Ga vacancy near the interface of SiO2 on the polar faces of GaN, GaN (0001) Ga-face against SiO2, interface 1, 0.6 Å into GaN, site bonded to 3 N + 1 O by r2SCAN (remark: one site in one model; one charge is only metastable; includes a wider rearrangement of the stack; the carrier is trapped on other atoms nearby; the same calculation in HSE06 missed its lab check) => Fermi level position above the GaN VBM where the stable charge state changes between +1 and 0 3.37 eV
(V_N + O) near the interface of polar-oriented GaN with overlying Si3N4, interface 1 between GaN (Ga face, (0001)) and amorphous Si3N4, 1.5 Å into the Si3N4 by r2SCAN (remark: one site in one model; the defect moves or rebonds away from this site; the same calculation in HSE06 missed its lab check) => Fermi level position above the GaN VBM where the stable charge state changes between +1 and -1 1.97 eV